Calculations on tetragonal La₂TiN₂Se₂ [I4/mmm] with LDA yield a calculated band gap of 0.17 eV. With r²SCAN, we obtain for tetragonal Cu₄Ga [I-42m] a density of states within about 0.2 eV of the Fermi level of 0.378 states/eV per atom. Calculations on V3MoC4 [P4/mmm] (on the lattice of V3CrC4) with HSE06 yield a density of states within about 0.2 eV of the Fermi level of 0.391 states/eV per atom, a shear modulus (Hill average) of 293.3 GPa, a Young's modulus (Hill average) of 724.7 GPa, an elastic constant C11 of 843.7 GPa, an elastic constant C12 of 340.4 GPa and an elastic constant C13 of 191.7 GPa. With HSE06+D3, we obtain for monoclinic C₈H₄P₂ [P2₁/c] a mean distance from the P site to its first shell of neighbours of 1.540 Å.